Computed values

formula  symmetry  theory  result
Rb<sub>4</sub>At<sub>3</sub>Br  #65  r2SCAN + SOC  valence spin splitting 0.00 meV; valence spin splitting coefficient α 0.00 eV Å; conduction spin splitting 0.00 meV; conduction spin splitting coefficient α 0.00 eV Å
Sn<sub>2</sub>LiNa<sub>3</sub>O<sub>6</sub>  #12  r2SCAN + SOC  valence spin splitting 0.00 meV; valence spin splitting coefficient α 0.00 eV Å; conduction spin splitting 0.00 meV; conduction spin splitting coefficient α 0.00 eV Å
CuCeTlS<sub>3</sub>  #63  r2SCAN + SOC  valence spin splitting 0.00 meV; valence spin splitting coefficient α 0.00 eV Å; conduction spin splitting 0.00 meV; conduction spin splitting coefficient α 0.00 eV Å
RbLi2SbI6  R-3  r2SCAN + SOC  valence spin splitting 0.00 meV; valence spin splitting coefficient α 0.00 eV Å; conduction split off energy 0.38 eV; conduction spin splitting 0.00 meV; conduction spin splitting coefficient α 0.00 eV Å
BiYO<sub>3</sub>  #148  r2SCAN + SOC  valence spin splitting 0.00 meV; valence spin splitting coefficient α 0.00 eV Å; conduction spin splitting 0.00 meV; conduction spin splitting coefficient α 0.00 eV Å
Zn7O2(AsO6)(AsO4)  Imma  r2SCAN + SOC  valence spin splitting 0.00 meV; valence spin splitting coefficient α 0.00 eV Å; conduction spin splitting 0.00 meV; conduction spin splitting coefficient α 0.00 eV Å
ZrRb<sub>2</sub>H<sub>6</sub>  #40  r2SCAN + SOC  valence spin splitting 0.00 meV; conduction spin splitting 0.00 meV; conduction spin splitting coefficient α 0.07 eV Å
Zn<sub>3</sub>AsP  #11  r2SCAN + SOC  valence spin splitting 0.00 meV; valence spin splitting coefficient α 0.00 eV Å; conduction spin splitting 0.00 meV; conduction spin splitting coefficient α 0.00 eV Å
ThSiO4  I41/amd  r2SCAN + SOC  valence spin splitting 0.00 meV; valence spin splitting coefficient α 0.00 eV Å; conduction spin splitting 0.00 meV; conduction spin splitting coefficient α 0.00 eV Å
KRbI<sub>2</sub>  #166  r2SCAN + SOC  valence spin splitting 0.00 meV; valence spin splitting coefficient α 0.00 eV Å; conduction spin splitting 0.00 meV; conduction spin splitting coefficient α 0.00 eV Å
CH<sub>9</sub>Cl<sub>2</sub>N<sub>5</sub>  #14  r2SCAN + SOC  valence spin splitting 0.00 meV; valence spin splitting coefficient α 0.00 eV Å; conduction spin splitting 0.00 meV; conduction spin splitting coefficient α 0.00 eV Å
Cs3CaGe2Br9  P-3m1  r2SCAN + SOC  valence spin splitting 0.00 meV; valence spin splitting coefficient α 0.00 eV Å; conduction spin splitting 0.00 meV; conduction spin splitting coefficient α 0.00 eV Å